DFT results

| compound | symmetry | system | theory | result |
|---|---|---|---|---|
| Ag2MgGeS4 | No. 82 | aluminum dopant on a germanium site (Al_Ge) | r²SCAN with HSE06 band edges | no. of unpaired electrons for defect charge 0 1; no. of unpaired electrons for defect charge -1 0.00 |
| silver fluorosulfonate | No. 4 | fluorine antisite on the oxygen site (F_O), site at 0.06 0.27 0.75, multiplicity 2, Wyckoff letter a | r²SCAN with HSE06 band edges | no. of unpaired electrons for defect charge +1 0.00; no. of unpaired electrons for defect charge 0 1; no. of unpaired electrons for defect charge -1 0.00 |
| CaMgGe2O6 | No. 15 | calcium-site vacancy (V_Ca) | r²SCAN with HSE06 band edges | no. of unpaired electrons for defect charge -1 1; no. of unpaired electrons for defect charge -2 0.00 |
| TiGe2O6 | C2/c | O vacancy, site 8f at 0.14 0.23 0.24 | r²SCAN with HSE06 band edges | no. of unpaired electrons for defect charge +2 0.00; no. of unpaired electrons for defect charge 0 0.00; no. of unpaired electrons for defect charge -1 1 |